Task: estimate the r²SCAN result for a (0001)-oriented surface of trigonal ScHf₃N₂ (P-3m1).
Answer: specific surface energy 2.05 J/m²